Calculated properties

r2SCAN meta-GGA gives B6HfO18Sr6Zn (R-3) a magnetic moment of 0.00 μB per atom.

r²SCANh gives barium copper manganese oxide (Ba7Cu16MnO16) (I-42m) a magnetic moment of 0.12 μB per atom.

r²SCAN+U predicts that perovskite O3VY (Pnma) has a magnetic moment of 0.00 μB per atom.

r²SCANh gives lanthanum yttrium copper oxide (La8YCu7O24) (Pm-3m) a magnetic moment of 0.05 μB per atom.

r2SCAN meta-GGA predicts that hafnium tantalum selenide (HfTaSe4) (Pm) (remark: the magnetic order is undecided) has a magnetic moment of 0.17 μB per atom.

r²SCANh predicts that O5SSn (C2/c) has a magnetic moment of 0.00 μB per atom.

r2SCAN meta-GGA predicts that Nd2Au2Zn15 intermetallic (R-3m) (remark: 4f moments left out) has a magnetic moment of 0.00 μB per atom.

rev-vdW-DF2 predicts that yttrium aluminum carbide (YAlC) (Cmcm) has a magnetic moment of 0.00 μB per atom.

r²SCAN+rVV10 gives Ti3Tc2Zn intermetallic (P-3m1) a magnetic moment of 0.00 μB per atom.

HSEsol gives Ga16MnPb7Se16Te16 (C2) (remark: the magnetic order is undecided) a magnetic moment of 0.09 μB per atom.

r2SCAN meta-GGA predicts that Mg3Al4Ir(HPO4)4(PO4)4·8H2O (P1) (remark: the magnetic order is undecided) has a magnetic moment of 0.01 μB per atom.

r²SCAN+rVV10 predicts that hafnium tungsten oxide (HfWO4) (Cmmm) (remark: the magnetic order is undecided) has a magnetic moment of 0.00 μB per atom.

r2SCAN meta-GGA predicts that Ag3Al intermetallic (P4/nmm) has a magnetic moment of 0.00 μB per atom.

r²SCANh gives cesium indium iodide (Cs3In2I7) (C2/m) a magnetic moment of 0.00 μB per atom.

r²SCAN+rVV10 predicts that Mo3Co3N (Fd-3m) has a magnetic moment of 0.83 μB per atom.

r²SCANh predicts that Mg16NO48Sn15 (R3) (remark: the magnetic order is undecided) has a magnetic moment of 0.01 μB per atom.